DFT results

MgCd₂Te₃ in Cc was studied in r2SCAN+rVV10, where its bulk modulus equals 41 GPa.
Within r2SCAN+rVV10, aluminum monosulfide (AlS) in R3̄m is found to have a bulk modulus of 35 GPa.
Within r2SCAN meta-GGA, NbMnCoGa in I4̄m2 is found to have a bulk modulus of 147 GPa.
Within r2SCAN meta-GGA, Ca₃Au in Pnma is found to have a bulk modulus of 27 GPa.
Within r2SCAN meta-GGA, LaNi₂Al in Pmmn is found to have a bulk modulus of 83 GPa.
Ba₂GeSbAs in P2₁/m was studied in r2SCAN+rVV10, where its bulk modulus equals 26 GPa.
Within r2SCAN meta-GGA, Hg₃BeS₄ in I4̄2m is found to have a bulk modulus of 67 GPa.
C₃H₉Cl₃MnN₂O₂ in Pca2₁ was studied in r2SCAN+U+rVV10, where its bulk modulus equals 20 GPa.
Within r2SCAN meta-GGA, CaGaB3O7 in Cmme is found to have a bulk modulus of 193 GPa.
Within r2SCAN meta-GGA, titanium (Ti) in Fm3̄m is found to have a bulk modulus of 78 GPa. In the lab, Ti (hcp, P63/mmc) shows a bulk modulus of 108 GPa.
Within r2SCAN+rVV10, BiAuS₂ in R3̄m is found to have a bulk modulus of 55 GPa.
Ni₄Cu₄Ga in I4/mmm was studied in r2SCAN meta-GGA, where its bulk modulus equals 180 GPa.
Within r2SCAN+rVV10, Zr₂Te₃ in R3̄ is found to have a bulk modulus of 58 GPa.
Ca₅Sn₃O in I4/mcm was studied in r2SCAN meta-GGA, where its bulk modulus equals 37 GPa.
K₄GeO₃(NH₂)₂ in P2₁/c was studied in r2SCAN meta-GGA, where its bulk modulus equals 27 GPa.
K₃TlCl₆ in P2₁/c was studied in r2SCAN+rVV10, where its bulk modulus equals 19 GPa.
Eu₂SnO₄ in Pbam was studied in r2SCAN meta-GGA, where its bulk modulus equals 122 GPa.
Within r2SCAN meta-GGA, Sr₆CdHf(BO₃)₆ in R3̄ is found to have a bulk modulus of 79 GPa.
Within r2SCAN+rVV10, Pd₃As₂S₈ in P3̄m1 is found to have a bulk modulus of 21 GPa.
C15H12CdN4O4 in P-1 was studied in r2SCAN+rVV10, where its bulk modulus equals 21 GPa.
Ni₄Zn₃Ge in I4/mmm was studied in r2SCAN meta-GGA, where its bulk modulus equals 171 GPa.
Within r2SCAN meta-GGA, indium tellurate (In₂TeO₆) in Pnnm is found to have a bulk modulus of 121 GPa.
Within r2SCAN+U, BaFe₂F₇ in P1̄ is found to have a bulk modulus of 60 GPa.
Within r2SCAN meta-GGA, Ag6GeO4(SO4) in I41/amd is found to have a bulk modulus of 80 GPa.